r²SCAN+rVV10 predicts that Hf0.5Zr0.5O2 with the monoclinic P21/c structure, Y acceptors on 6.25% of the cation sublattice, O-site vacancies (1.56%) providing charge compensation (epitaxial constraint: polar phase (001), biaxial strain -2%, orientation of lowest energy for this phase, 1 SQS, Hf15Zr15Y2O63) has a mean net Bader charge of Y of 2.23 e, a mean net Bader charge of Hf of 2.71 e, a mean net Bader charge of Zr of 2.67 e and a mean net Bader charge of O of -1.35 e.
r²SCAN+rVV10 gives ZrO2 in the monoclinic P21/c phase, Y substituting on 6.25% of cation sites and F on 3.12% of anion sites (0 GPa, Zr30Y2O62F2 quasirandom supercell, single configuration) a mean net Bader charge of Y of 2.25 e, a mean net Bader charge of Zr of 2.68 e, a mean net Bader charge of O of -1.35 e and a mean net Bader charge of F of -0.81 e.
r²SCAN+rVV10 predicts that Y-doped tetragonal (P42/nmc) HfO2 with Y on 6.25% of cation sites and compensating vacancies on 1.56% of O sites (epitaxial constraint: polar phase (111), biaxial strain -1%, orientation of lowest energy for this phase, 1 SQS, Hf30Y2O63) (remark: the tetragonal cell is distorted, and is tetragonal only on average) has a mean net Bader charge of Y of 2.26 e, a mean net Bader charge of Hf of 2.73 e and a mean net Bader charge of O of -1.37 e.
r²SCAN+rVV10 gives monoclinic (P21/c) HfO2 with Y on 6.25% of the cation sites, Sc on 6.25% of the cation sites and compensating vacancies on 3.12% of the O sites (stress-free, one quasi-random Hf28Y2Sc2O62 cell) a mean net Bader charge of Y of 2.25 e, a mean net Bader charge of Hf of 2.72 e, a mean net Bader charge of Sc of 2.10 e and a mean net Bader charge of O of -1.37 e.
r²SCAN+rVV10 predicts that Y-doped tetragonal (P42/nmc) ZrO2 with Y on 6.25% of cation sites and compensating vacancies on 1.56% of O sites (epitaxial constraint: polar phase (111), biaxial strain -2%, orientation of lowest energy for this phase, 1 SQS, Zr30Y2O63) has a mean net Bader charge of Y of 2.26 e, a mean net Bader charge of Zr of 2.69 e and a mean net Bader charge of O of -1.35 e.
r²SCAN+rVV10 predicts that HfO2 with the monoclinic P21/c structure, Y acceptors on 12.5% of the cation sublattice, O-site vacancies (3.12%) providing charge compensation (epitaxial constraint: polar phase (001), biaxial strain 0%, orientation of lowest energy for this phase, 1 SQS, Hf28Y4O62) has a mean net Bader charge of Y of 2.24 e, a mean net Bader charge of Hf of 2.71 e and a mean net Bader charge of O of -1.37 e.